## a shorted capacitor of polar (Pca21) Hf0.5Zr0.5O2 (111) between Ir(111) electrodes, 6 cation planes thick, ordered alloy, fcc Ir strained to fit the film, abrupt single-domain model, polarization counted from cubic fluorite, polarized from bottom to top, with one O vacancy just above cation plane 1 from the bottom (by its place in the cubic fluorite), on a site that is fourfold in the bulk, one per 45 Å², neutral cell
r²SCAN+rVV10 results
remark: not checked against measurements
d(vacancy–nearest Zr) after relaxation: 2.19 angstrom
d(vacancy–nearest O) after relaxation: 2.00 angstrom
d(vacancy–nearest Hf) after relaxation: 2.29 angstrom